First-principles data

Calculations on triclinic Fe3In2Si3 (space group P-1) with SevenNet-0 (machine-learned potential) yield a shear modulus (Hill average) of 33.91 GPa, a Young's modulus (Hill average) of 94.56 GPa, a highest zone-centre vibration of the computed cell of 430.0 cm⁻¹, a Poisson's ratio (Hill average) of 0.394, a longitudinal speed of sound in a polycrystal of 5.218 km/s and a transverse speed of sound in a polycrystal of 2.179 km/s.
Calculations on cubic Sr6TiO8 (space group Fm-3m) with rigid-ion Morse (force field) yield a shear modulus (Hill average) of 43.81 GPa, a Young's modulus (Hill average) of 109.9 GPa, an elastic constant C11 of 147.6 GPa, an elastic constant C12 of 37.89 GPa, an elastic constant C44 of 37.66 GPa and a Poisson's ratio (Hill average) of 0.254.
With SevenNet-l3i5 (machine-learned potential), we obtain for trigonal Ca2Pd4InSn (space group P-3m1) a shear modulus (Hill average) of 25.07 GPa, a Young's modulus (Hill average) of 66.91 GPa, an elastic constant C11 of 122.2 GPa, an elastic constant C12 of 73.57 GPa, an elastic constant C13 of 41.60 GPa and an elastic constant C33 of 78.64 GPa.
Calculations on orthorhombic Au3Ag2In (space group Pmmn) with PET-MAD-S 1.6 (machine-learned potential) yield a shear modulus (Hill average) of 18.79 GPa, a Young's modulus (Hill average) of 52.88 GPa, a Poisson's ratio (Hill average) of 0.407, a longitudinal speed of sound in a polycrystal of 2.933 km/s, a transverse speed of sound in a polycrystal of 1.160 km/s and an elastic Debye temperature of 148.6 K.
With MACE-MPA-0 (machine-learned potential), we obtain for cubic Zr3SnO8 (space group P-43m) a shear modulus (Hill average) of 44.89 GPa, a Young's modulus (Hill average) of 126.1 GPa, an elastic constant C11 of 344.9 GPa, an elastic constant C12 of 157.6 GPa, an elastic constant C44 of 26.08 GPa and a Poisson's ratio (Hill average) of 0.405.
With PET-MAD-S 1.6 (machine-learned potential), we obtain for tetragonal Ti2NbSi2 (space group P4/mbm) a shear modulus (Hill average) of 101.9 GPa, a Young's modulus (Hill average) of 247.6 GPa, an elastic constant C11 of 319.0 GPa, an elastic constant C12 of 82.61 GPa, an elastic constant C13 of 79.12 GPa and an elastic constant C33 of 208.2 GPa.
With SevenNet-0 (machine-learned potential), we obtain for cubic ordered Fe3Si0.25Ge0.75 (space group Pm-3m) a shear modulus (Hill average) of 37.02 GPa, a Young's modulus (Hill average) of 103.1 GPa, a highest zone-centre vibration of the computed cell of 305.4 cm⁻¹, an energy of mixing from Fe3Ge and Fe3Si in the Fm-3m structure of -2.766 meV/atom, a Poisson's ratio (Hill average) of 0.392 and a longitudinal speed of sound in a polycrystal of 5.047 km/s.
With PET-OMat-S (machine-learned potential), we obtain for BeZn4S3Te2 (space group R3m) a shear modulus (Hill average) of 26.01 GPa, a Young's modulus (Hill average) of 67.68 GPa, an elastic constant C11 of 89.18 GPa, an elastic constant C12 of 41.02 GPa, an elastic constant C13 of 32.72 GPa and an elastic constant C33 of 120.5 GPa.
With SevenNet-0 (machine-learned potential), we obtain for cubic ordered Mn3Ge0.5Sn0.25Si0.25 (space group Fm-3) a shear modulus (Hill average) of 46.97 GPa, a Young's modulus (Hill average) of 129.4 GPa, a highest zone-centre vibration of the computed cell of 321.7 cm⁻¹, an energy of mixing from Mn6GeSi and Mn6GeSn in the Pm-3 structure of -22.69 meV/atom, a Poisson's ratio (Hill average) of 0.377 and a longitudinal speed of sound in a polycrystal of 5.376 km/s.
Calculations on trigonal Hf6CN (space group P312) with SevenNet-l3i5 (machine-learned potential) yield a shear modulus (Hill average) of 42.74 GPa, a Young's modulus (Hill average) of 114.1 GPa, an energy of mixing from Hf3N and Hf3C in the P6322 structure of 13.13 meV/atom, a Poisson's ratio (Hill average) of 0.334, a longitudinal speed of sound in a polycrystal of 3.641 km/s and a transverse speed of sound in a polycrystal of 1.816 km/s.
Calculations on monoclinic Sc6Te2Se (space group C2/m) with PET-MAD-S 1.6 (machine-learned potential) yield a shear modulus (Hill average) of 38.08 GPa, a Young's modulus (Hill average) of 96.59 GPa, a Poisson's ratio (Hill average) of 0.268, a longitudinal speed of sound in a polycrystal of 4.964 km/s, a transverse speed of sound in a polycrystal of 2.794 km/s and an elastic Debye temperature of 326.2 K.
Calculations on BaAg2GaGe (space group P4/nmm) with PET-OMAD-S (machine-learned potential) yield a shear modulus (Hill average) of 23.04 GPa, a Young's modulus (Hill average) of 61.25 GPa, an elastic constant C11 of 97.49 GPa, an elastic constant C12 of 28.44 GPa, an elastic constant C13 of 50.57 GPa and an elastic constant C33 of 84.94 GPa.